Computed values

## SrCu2SnSe4 (Ama2)
r2SCAN+rVV10 results
magnetization M: 0.0 μB/atom

## LiNi$_8$Ga$_3$O$_{16}$ (Pm)
DFT (r2SCAN) results
magnetization M: 0.2 μB/atom

## Sr$_3$Cd$_2$As$_2$Se$_2$ (R-3m)
r2SCANh results
magnetization M: 0.0 μB/atom

## LiZn6IO4F12 (Pmmm)
r2SCAN+rVV10 results
magnetization M: 0.0 μB/atom

## Ba$_2$SrTi$_3$O$_9$ (P-1)
hybrid DFT (HSE06) results
magnetization M: 0.0 μB/atom

## Ca$_2$Ir$_2$In (C2/c)
DFT (r2SCAN) results
magnetization M: 0.0 μB/atom

## Ca$_2$BeZn$_3$P$_4$ (C2/m)
DFT (r2SCAN) results
magnetization M: 0.0 μB/atom

## YHf$_5$Zr$_{10}$O$_{29}$Cl (P1)
SCAN results
magnetization M: 0.0 μB/atom

## KWO$_3$ (Pm-3m)
r2SCAN+U results
magnetization M: 0.0 μB/atom

## NaAgAl2F8 (P21/m)
hybrid DFT (HSE06) results
magnetization M: 0.0 μB/atom

## Sb$_7$Te (R3m)
r2SCAN+rVV10 results
magnetization M: 0.0 μB/atom

## BeO (P63/mmc)
r2SCAN+rVV10 results
magnetization M: 0.0 μB/atom

## Cs$_5$La$_{12}$Ga$_{18}$Ge$_{10}$ (Pmm2)
r2SCAN+rVV10 results
remark: the magnetic order is undecided
magnetization M: 0.0 μB/atom

## La$_7$Mn$_7$TaO$_{24}$ (R3)
hybrid DFT (HSE06) results
remark: the magnetic order is undecided
magnetization M: 0.7 μB/atom

## Cd$_3$Se$_2$S (Immm)
r2SCAN+rVV10 results
magnetization M: 0.0 μB/atom

## Pd$_3$PtSb$_4$ (P2/m)
DFT (r2SCAN) results
magnetization M: 0.0 μB/atom

## LiCuZnGeS$_4$ (Pc)
hybrid DFT (HSE06) results
magnetization M: 0.0 μB/atom

## Ce$_2$Mn$_2$C$_3$ (C2/m)
DFT (PBEsol) results
magnetization M: 0.0 μB/atom

## Fe$_2$SiB$_2$ (P4/mbm)
DFT (r2SCAN) results
magnetization M: 0.6 μB/atom

## lead zirconate (Pnma)
DFT (r2SCAN) results
magnetization M: 0.0 μB/atom

## CsPt$_2$Cd$_3$ (Cmcm)
DFT (r2SCAN) results
magnetization M: 0.0 μB/atom

## Lu$_2$SiO$_4$(SO$_4$) (I-4m2)
DFT (r2SCAN) results
magnetization M: 0.0 μB/atom

## Lu2AgZn (Fm-3m)
DFT (r2SCAN) results
magnetization M: 0.0 μB/atom

## bismuth telluride (P-31c)
optB86b-vdW results
magnetization M: 0.0 μB/atom

## Tl$_3$Zn$_2$Ta$_3$O$_{14}$ (R-3m)
r2SCAN+rVV10 results
magnetization M: 0.0 μB/atom

## SbAsTe$_2$S (P2$_1$/c)
HSE06+D3 results
magnetization M: 0.0 μB/atom

## Ca$_2$Pd$_2$Ga (C2/c)
DFT (r2SCAN) results
magnetization M: 0.0 μB/atom

## LiGeSiN$_3$ (Cc)
DFT (r2SCAN) results
magnetization M: 0.0 μB/atom

## ErAu$_3$ (Pmmn)
DFT (r2SCAN) results
remark: 4f moments left out
magnetization M: 0.0 μB/atom

## chalcopyrite BeCN$_2$ (I-42d)
hybrid DFT (HSE06) results
magnetization M: 0.0 μB/atom

## Sr$_3$In$_2$O$_6$ (R-3c)
DFT (r2SCAN) results
magnetization M: 0.0 μB/atom

## LiSr2Mg2GaN4 (P21/m)
DFT (r2SCAN) results
magnetization M: 0.0 μB/atom